Ni2BeSi in Fm-3m, temperature: 1600; PET-MAD; maximum minus minimum axial CTE (300–1600 K, uMLIP MD): 0.0 10⁻⁶/K
GaPtSi in P4/nmm, (2 0 1) slab; r2SCAN; work function φ: 4.76 eV
WNb<sub>2</sub>O<sub>8</sub> in P2<sub>1</sub>/m; r2SCAN+rVV10; ρ<sub>calc</sub>: 5.40 g/cc; E<sub>compound</sub> − E<sub>competing</sub> phases: 22 meV per atom; crystal binding energy relative to isolated atoms: 6.76 eV per atom
NaHf4N5 in R-3m; r2SCAN; Wulff-averaged surface energy: 1.31 J/m^2; fraction of the Wulff shape covered by the predominant {hkl} family: 66 %; degree of flatness of the equilibrium particle shape: 1.76; elongation of the Wulff polyhedron: 1; particle sphericity from the Wulff construction: 0.81; formation energy E<sub>f</sub> of 5 nm NPs: -1.596 eV per atom